Simulation summary

We ran r2SCAN meta-GGA on Ni incorporated on the Si sublattice in zinc-blende Si$_{0.5}$Ge$_{0.5}$ in F-43m (atomically ordered alloy, net magnetization 2 μB/cell (q = 0), 1 μB/cell (q = -1)) (remark: the same atoms are lower as another defect; the spin is unsure; such values missed their lab check) and found that its relaxation energy (charge 0, from the geometry of charge -1) is 0.14 eV, its Huang Rhys factor (charge 0, from the geometry of charge -1) is 12, its effective phonon energy (charge 0, along the 0/-1 configuration coordinate) is 11 meV, its relaxation energy (charge -1, from the geometry of charge 0) is 0.05 eV, its Huang Rhys factor (charge -1, from the geometry of charge 0) is 3.7 and its effective phonon energy (charge -1, along the 0/-1 configuration coordinate) is 13 meV.

When CF$_3$COOH adsorbed on the bare (0001) facet of Co (molecular adsorption, coverage 1.19 nm⁻²) is calculated with r²SCAN+rVV10, the deformation energy of the surface is 0.17 eV, the deformation energy of the adsorbate is 2.79 eV, the interaction energy of the deformed adsorbate and surface is -3.96 eV and the nonlocal dispersion term of the adsorption energy is -0.46 eV.